First-principles data

Task: estimate the r2SCAN+rVV10 result for Rb2NaInCl6 (Fm-3m).
Answer: volume 27.7 Å³/atom

Q: What does r2SCAN+rVV10 give for the (0001) facet of rhombohedral GeAs2Te4 (R-3m)?
A: The surface energy is 0.17 J/m2.

Task: estimate the r²SCAN result for hexagonal Pr2Mn3Cu9As7 (P-6) (remark: 4f moments left out; the magnetic order is undecided).
Answer: largest atomic moment 4.12 μB, magnetisation 0.17 T, size of the spin polarisation at Fermi level 6 % and lead of parallel spins over the best other order -106 meV per magnetic atom

Q: What does derived from HSE06, and from the study of self-trapping (r2SCAN, with the carrier's self-interaction removed), with any spin-orbit correction give for scheelite-type RbTcO4 (I4_1/a)?
A: The computed band gap, with any spin-orbit shift, less the depth of the self-trapped hole's level is 2.99 eV.

Q: What does HSE give for SmZn3P3 (P63/mmc) (remark: without spin-orbit coupling)?
A: The complexity factor of the holes in HSE06 is 2.1, the hole mass in HSE06, in the lightest direction is 0.36 mₑ, the hole mass in HSE06, in the heaviest direction is 0.67 mₑ, the least vertical distance from the holes' band to the next, near its edge, in HSE06 is 0.00 eV, the assured complexity factor of the holes in HSE06 is 2.1 and the assured density-of-states mass of the holes in HSE06 is 0.69 mₑ.

Q: What does r²SCAN give for cubic Y12Ni6Sb (Im-3) (remark: the magnetic order is undecided)?
A: The magnetic moment is 0.06 μB/atom.

As measured, Zr3Al2 (P42/mnm) has a density of 5.34 g/cm³ (X-ray density).
Q: What does r²SCAN give for tetragonal Zr3Al2 (P4/mbm)?
A: The density is 5.30 g/cm³, the cohesive energy is 5.29 eV/atom and the states at Fermi level is 0.971 per eV per atom.

Q: What does r2SCAN+rVV10 give for Sc4C3 (I-43d)?
A: The magnetic moment is 0.00 μB/atom.

Task: estimate the HSE result for cubic BaSrCaMoO6 (F-43m).
Answer: magnetic moment 0.00 μB/atom

Task: estimate the r²SCAN result for Ag16Mg7HgO32 (I-4) (no spin).
Answer: formation energy -0.78 eV/atom

Task: estimate the r²SCAN result for orthorhombic ordered Mg0.8Zn0.2Se (Cmc2_1).
Answer: bulk modulus 52 GPa

Task: estimate the r²SCAN result for the (112) surface of Cu4FeSe4 (I-42m).
Answer: adsorption energy of H by r2SCAN 0.00 eV